Calculated properties

At the r²SCAN with HSE06 band edges level, Gd substituting for In in tetragonal AlInP2 (P-4m2) (atoms exchanged with reservoirs of the pure elements) (remark: the guest's 4f shell is frozen; not checked against measurements) shows a formation energy (EF = Eg/2) of -0.98 eV and a most stable charge state with the Fermi level at midgap of 0.00 e.
According to r²SCAN with HSE06 band edges, Pb substituting for Ba in tetragonal perovskite barium titanium oxide (atoms exchanged with reservoirs of the pure elements) (remark: the perfect host is probably unstable at 0 K; not checked against measurements) has a formation energy (EF = Eg/2) of 4.34 eV and a most stable charge state with the Fermi level at midgap of 0.00 e.
According to r²SCAN+rVV10 with HSE06 band edges, Gd substituting for Mg in tetragonal MgSe2Zn (P-4m2) (ordered structure, atoms exchanged with the bulk elements) (remark: the guest's 4f shell is frozen; not checked against measurements) has a formation energy (EF = Eg/2) of -0.83 eV and a most stable charge state with the Fermi level at midgap of 1 e.
At the HSE06 level, Re on C's site in Si2CN4 (Aea2) (with the pure elements as reservoirs) (remark: a hybrid suits this metal reservoir poorly; not checked against measurements) shows a formation energy (EF = Eg/2) of 3.88 eV, a most stable charge state with the Fermi level at midgap of -1 e, a formation energy at the VBM for charge state +3 of 0.83 eV, a formation energy at the VBM for charge state +2 of 1.10 eV, a formation energy at the VBM for charge state +1 of 1.93 eV and a formation energy at the VBM for charge state 0 of 4.24 eV.
At the HSE06 level, Si on P's site in Ga3AlP4 (P-43m) (an ordered alloy, with the pure elements as reservoirs) (remark: not checked against measurements) shows a formation energy (EF = Eg/2) of 1.81 eV, a most stable charge state with the Fermi level at midgap of -1 e and a formation energy at the VBM for charge state -1 of 2.96 eV.
At the rev-vdW-DF2 with HSE06 band edges level, interstitial Mn in monoclinic Al7GaN8 (Cm) (ordered structure, atoms exchanged with the bulk elements) (remark: a lower state may be missing; not checked against measurements) shows a formation energy (EF = Eg/2) of 5.63 eV and a most stable charge state with the Fermi level at midgap of 1 e.
At the r²SCAN with HSE06 band edges level, interstitial Au in α-gallia (R-3c) (atoms exchanged with reservoirs of the pure elements) (remark: a lower state may be missing; an unsure finite-size correction; the guest may have taken a host atom's site; not checked against measurements) shows a formation energy (EF = Eg/2) of 6.87 eV and a most stable charge state with the Fermi level at midgap of 3 e.
At the HSE06 level, interstitial Na in stibnite Sb2S3 (Pnma) (with the pure elements as reservoirs) (remark: a lower state may be missing; not checked against measurements) shows a formation energy (EF = Eg/2) of -1.10 eV, a most stable charge state with the Fermi level at midgap of 1 e and a formation energy at the VBM for charge state +1 of -2.02 eV.
According to HSE06, interstitial Fe in 2H-molybdenum(IV) selenide (P6_3/mmc) (atoms exchanged with reservoirs of the pure elements) (remark: a lower state may be missing; a hybrid suits this metal reservoir poorly; not checked against measurements) has a formation energy (EF = Eg/2) of 1.74 eV, a most stable charge state with the Fermi level at midgap of 1 e, a formation energy at the VBM for charge state +2 of 0.55 eV, a formation energy at the VBM for charge state +1 of 1.03 eV, a formation energy at the VBM for charge state 0 of 2.22 eV and a formation energy at the VBM for charge state -1 of 3.55 eV.
At the rev-vdW-DF2 with HSE06 band edges level, Sc substituting for Al in monoclinic Al7BN8 (Cm) (ordered alloy, Wyckoff position 4b coordinated by 4 N atoms at 1.90 Å on average, using elemental reservoirs) (remark: not checked against measurements) shows a formation energy (EF = Eg/2) of 0.17 eV and a most stable charge state with the Fermi level at midgap of 0.00 e.
At the r²SCAN with HSE06 band edges level, Li substituting for Zn in cubic MgSe8Zn7 (F-43m) (ordered alloy, Wyckoff position 4b coordinated by 4 Se atoms at 2.47 Å on average, using elemental reservoirs) (remark: not checked against measurements) shows a formation energy (EF = Eg/2) of -0.42 eV and a most stable charge state with the Fermi level at midgap of -1 e.
According to r²SCAN with HSE06 band edges, Ge substituting for Se in cubic S3SeZn4 (P-43m) (ordered alloy, at the chemical-potential limit that minimizes the defect formation energy, μ_Ge = 0 eV and μ_Se = -1.7 eV referenced to the elements) (remark: not checked against measurements) has a formation energy (EF = Eg/2) of 2.50 eV.
According to HSE06, Al on Sn's site in Zn2SnO4 (P4122) (with the pure elements as reservoirs) (remark: not checked against measurements) has a formation energy (EF = Eg/2) of -2.07 eV, a most stable charge state with the Fermi level at midgap of -1 e, a formation energy at the VBM for charge state +1 of -2.46 eV and a formation energy at the VBM for charge state -1 of -0.41 eV.